We ran r2SCAN + SOC on trigonal RbAgHfF$_{6}$ (P-31c) and found that its valence-band spin splitting Δ$_{v}$ is 0.00 meV, its linear-in-k valence-band spin-splitting parameter is 0.00 eV Å, its conduction-band spin splitting Δ$_{c}$ is 0.00 meV and its spin-splitting coefficient α$_{CB}$ is 0.00 eV Å.
When tetragonal K$_{4}$Ru$_{2}$OBr$_{10}$ (I4/mmm) is calculated with r2SCAN + SOC, the valence-band spin splitting Δ$_{v}$ is 0.00 meV, the linear-in-k valence-band spin-splitting parameter is 0.00 eV Å, the conduction-band spin splitting Δ$_{c}$ is 0.00 meV and the spin-splitting coefficient α$_{CB}$ is 0.00 eV Å.
We ran r2SCAN + SOC on hexagonal phosphorus pentafluoride (P6$_{3}$/mmc) and found that its valence-band spin splitting Δ$_{v}$ is 0.00 meV, its linear-in-k valence-band spin-splitting parameter is 0.00 eV Å, its conduction-band spin splitting Δ$_{c}$ is 0.00 meV and its spin-splitting coefficient α$_{CB}$ is 0.00 eV Å.
We ran r2SCAN + SOC on trigonal WMo$_{2}$S$_{6}$ (P3m1) and found that its valence-band spin splitting Δ$_{v}$ is 0.00 meV and its conduction-band spin splitting Δ$_{c}$ is 3 meV.
We ran r2SCAN + SOC on triclinic CaAs$_{2}$S$_{4}$ (P1) and found that its valence-band spin splitting Δ$_{v}$ is 23 meV and its conduction-band spin splitting Δ$_{c}$ is 19 meV.
We ran r2SCAN + SOC on monoclinic Sr$_{3}$Al$_{2}$N$_{4}$ (C2/c) and found that its valence-band spin splitting Δ$_{v}$ is 0.00 meV, its linear-in-k valence-band spin-splitting parameter is 0.00 eV Å, its conduction-band spin splitting Δ$_{c}$ is 0.00 meV and its spin-splitting coefficient α$_{CB}$ is 0.00 eV Å.
When triclinic C$_{11}$H$_{14}$ClNO (P-1) is calculated with r2SCAN + SOC, the valence-band spin splitting Δ$_{v}$ is 0.00 meV, the linear-in-k valence-band spin-splitting parameter is 0.00 eV Å, the conduction-band spin splitting Δ$_{c}$ is 0.00 meV and the spin-splitting coefficient α$_{CB}$ is 0.00 eV Å.
When monoclinic Cs$_{2}$NbF$_{7}$ (C2/c) is calculated with r2SCAN + SOC, the valence-band spin splitting Δ$_{v}$ is 0.00 meV, the linear-in-k valence-band spin-splitting parameter is 0.00 eV Å, the conduction-band spin splitting Δ$_{c}$ is 0.00 meV and the spin-splitting coefficient α$_{CB}$ is 0.00 eV Å.